1. NiCuYBaO5 in P4mm, no. 99, silver replacing copper, 1 in 4: DFT-HSE06 N(E) within ~0.4 eV of E_F 0.146 states/eV per atom, DOS spin polarization near E_F 56.66 %, total magnetization of the cell 3.257 μ_B, maximum spin magnetic moment on a single atom 1.394 μ_B
2. NbRb3Se3Te in R3m, no. 160, neutral tellurium-on-selenium antisite, 32-atom cell: GW (G0W0 from r²SCAN) theoretical largest gap near E_F 3.236 eV, theoretical gap between the highest occupied and lowest unoccupied levels 3.236 eV
3. PuI3 in Cmcm, sheet, 2 layers: HSE06+D3(BJ) maximum spin magnetic moment on a single atom 4.918 μ_B
4. Sc4Mg5 in I4/mmm, no. 139, (110) surface plane, 13.3 Å film: DFT-HSE06 (remark: doubtful: it includes the strain energy of another functional's geometry) E_surf 1.3 J/m2
5. NiCsF3 in R3m, no. 160, manganese replacing nickel (site 1 of 2), 1 in 6: AM05 total magnetization of the cell 7 μ_B, maximum spin magnetic moment on a single atom 4.544 μ_B
6. Cu2CaSiS4 in I-42m, no. 121: DFT-HSE06 theoretical largest gap near E_F 3.051 eV, theoretical gap between the highest occupied and lowest unoccupied levels 3.051 eV
7. YLaSeS in R3m, no. 160: DFT-r2SCAN lattice parameter a 4.079 Å, lattice parameter c 20.57 Å
8. Zr7C2N5 in C2/m, neutral Zr vacancy (site 4 of 4), 42-atom cell: DFT-HSE06 N(E) within ~0.4 eV of E_F 0.174 states/eV per atom
9. In6Ti5Hf in Immm, no. 71, (001) surface plane, 6.3 Å film: DFT-PBEsol N(E) within ~0.2 eV of E_F 1.407 states/eV per atom
10. Mg3PdGa in Pmmn: PET-MAD-S 1.6 (machine-learned potential) mean atomic volume 19 Å³ per atom
11. FePdNi4 in C2/m, (100) surface, 15.1 Å film: DFT-PBEsol vacuum work function 4.6 eV
12. ZnCd3S4 in Amm2, no. 38, neutral oxygen interstitial defect, 32-atom cell, from the pure elements: MACE-MPA-0 (machine-learned potential) formation enthalpy -0.5 eV
13. Ba3CrN3 in P63/m, (0001) surface, 13.5 Å film: DFT-PBEsol vacuum work function 2.2 eV
14. NiCrP in Pnma, no. 62, (001) surface plane, 6.7 Å film: DFT-HSE06 (remark: not the ground state) theoretical bandgap energy 0.0 eV
15. AlAgS2O8 in C2/m, no. 12: DFT-r2SCAN CBM effective mass 0.61 m₀
16. In2HfO5, (001) film, about 11 Å thick (on the ordered crystal's own axes), with Ga for the outermost In: DFT-r2SCAN ionisation energy 7.1 eV